Computed values

spinel zinc gallium oxide, point defect V_Ga, growth conditions most conducive to defect formation; r²SCAN with HSE06 band edges; formation energy with Fermi level in mid gap: 5.03 eV
triclinic C10H18Cu2N4O10 (space group No. 2), (100) face, outermost layer H (out of CuH2C), subsurface H (out of HO2), N (out of NH), H (out of NH), 2 O (out of HO2), CuHC (out of CuH2C) and H, from the bulk band edges; r²SCAN+rVV10; electron affinity: 3.48 eV